1. tetragonal BFe2Ni (space group I-4), biaxially strained by +1.5% in the (001) plane: DFT-PBEsol N(E) within ~0.4 eV of EF 0.907 states/eV per atom, spin polarization P close to the Fermi level -25.14 %, highest spin moment of any atom 1.989 Bohr magnetons, avg. in-plane stress (+ = tension) 6.432 GPa